DFT results

When a Zn atom (bonded to 4 O at 1.93 to 2.05 Å) in a-InGaZnO4 cooled at a rate of 3 × 10¹² K/s (quenched structure 3, no defects) is calculated with DFT (r2SCAN) (remark: such values missed their lab check; a learned potential made the glass), the ⁶⁷Zn quadrupole coupling constant (C_Q) is 28.6 MHz and the asymmetry η_Q of the quadrupole coupling tensor is 0.62.